DFT results

- H-terminated Si(100)-(2×1) (one H per dimer atom), etch step (*O)(*Si)(*SiH)SiH + H(g) → (*Si)(*SiH)SiH2 + *O• (H• breaking the Si-O back bond, from the Si side; O inserted in one of its back bonds), 1.18 nm² surface cell: r²SCAN+rVV10 (remark: other bonds change too) vibrational zero-point correction to the product energy with respect to the infinitely separated reactants 0.13 eV